Computed values

## GaN(0001) with 75% of the surface Ga atoms terminated by OH and 25% by H2O, after replacement of 8.6 OH/nm² with Br, surface unit cell of 1.05 nm²
r2SCAN+rVV10 results
remark: a rebuilt layer, which a real surface needn't reach; from a provisional projection; the polar slab has an unscreened field; the starting surface has a lower form
mean ICOHP of the intact back bonds to N before the modification (surface Ga bonded to 1 Br of the added atoms): -5.74 eV
mean ICOHP of the intact back bonds to N after the modification (surface Ga bonded to 1 Br of the added atoms): -5.66 eV